Simulation summary

r²SCAN+rVV10 predicts that the etch step CH3F(g) → CH3 (on 3 Ti) + F (on 3 Ti) (CH3F breaking its C-F bond) on adsorbate-free Ti(0001) (1.19 nm² supercell) (remark: r2SCAN+rVV10's magnetism here may be an artefact) has a r(F-C) at the TS, bond broken of 1.64 Å and a lower bound on the imaginary frequency of the transition state of 810 cm^-1.
r²SCAN+rVV10 predicts that the etch step CF4(g) → CF3 (on 1 Hf and 1 O) + F (on 2 Hf) (CF4 breaking its C-F bond) on bare monoclinic HfO2(001) (1.06 nm² cell) (remark: the surface is metastable, as it has a lower form) has a r(F-C) at the TS, bond broken of 2.09 Å and a lower bound on the imaginary frequency of the transition state of 276 cm^-1.
r²SCAN+rVV10 gives the etch step CF4(g) → CF3 (on 1 Ir) + F (on 1 Ir) (CF4 breaking its C-F bond) on adsorbate-free Ir(111) (1.02 nm² supercell) a r(F-C) at the TS, bond broken of 2.27 Å and a lower bound on the imaginary frequency of the transition state of 108 cm^-1.
r²SCAN+rVV10 gives the etch step CH2F2(g) → CH2F (on 1 Si) + F (on 1 Si) (CH2F2 breaking its C-F bond) on adsorbate-free Si(100)-p(2×2) with tilted Si–Si dimers (cell area 1.18 nm²) a scissile F–C bond length in the transition structure of 1.73 Å and a lower bound on the imaginary frequency of the transition state of 417 cm^-1.
r²SCAN+rVV10 predicts that the etch step CH3F(g) → CH3 (on 1 Si) + F (on 1 Si) (CH3F breaking its C-F bond) on bare 4H-SiC(11-20) (1.07 nm² supercell) has a r(F-C) at the TS, bond broken of 1.94 Å and a lower bound on the imaginary frequency of the transition state of 574 cm^-1.
r²SCAN+rVV10 gives the etch step CHF3(g) → CHF2 (on 1 O) + F (on 2 Zn) (CHF3 breaking its C-F bond) on bare WZ ZnO (10-10) surface (cell area 1.34 nm²) a scissile F–C bond length in the transition structure of 2.16 Å and a lower bound on the imaginary frequency of the transition state of 346 cm^-1.
r²SCAN+rVV10 predicts that the etch step CHF3(g) → CHF2 (on 1 Mg and 1 O) + F (on 1 Mg) (CHF3 breaking its C-F bond) on uncovered MgO (100) crystal face (cell area 1.41 nm²) has a scissile F–C bond length in the transition structure of 1.83 Å and a lower bound on the imaginary frequency of the transition state of 440 cm^-1.
r²SCAN+rVV10 predicts that the etch step CH3F(g) → CH3 (on 1 O) + F (on 1 Ir) (CH3F breaking its C-F bond) on IrO2(110) at zero adsorbate coverage (1.20 nm² supercell) (remark: a structure isn't fully relaxed) has a r(F-C) at the TS, bond broken of 2.15 Å and a lower bound on the imaginary frequency of the transition state of 432 cm^-1.
r²SCAN+rVV10 predicts that the etch step CHF3(g) → CHF2 (on 1 Rh) + F (on 1 Rh) (CHF3 breaking its C-F bond) on bare Rh(111) (0.99 nm² cell) (remark: r2SCAN+rVV10's magnetism here may be an artefact) has a r(F-C) at the TS, bond broken of 2.33 Å and a lower bound on the imaginary frequency of the transition state of 112 cm^-1.
r²SCAN+rVV10 predicts that the etch step CH3F(g) → CH3 (on 1 O) + F (on 1 Al) (CH3F breaking its C-F bond) on clean α-Al2O3(0001) (1.37 nm² supercell) has a r(F-C) at the TS, bond broken of 2.16 Å and a lower bound on the imaginary frequency of the transition state of 418 cm^-1.
r²SCAN+rVV10 gives the etch step CHF3(g) → CHF2 (on 1 O) + F (on 1 Ga) (CHF3 breaking its C-F bond) on bare amorphous InGaZnO4 (1.16 nm² cell) (remark: one patch of a glass that a learned potential made) a r(F-C) at the TS, bond broken of 2.23 Å and a lower bound on the imaginary frequency of the transition state of 379 cm^-1.
r²SCAN+rVV10 predicts that the etch step CHF3(g) → CHF2 (on 1 Ge) + F (on 1 Ge) (CHF3 breaking its C-F bond) on adsorbate-free Ge(100)-p(2×2), buckled dimers (1.28 nm² supercell) has a r(F-C) at the TS, bond broken of 1.94 Å and a lower bound on the imaginary frequency of the transition state of 516 cm^-1.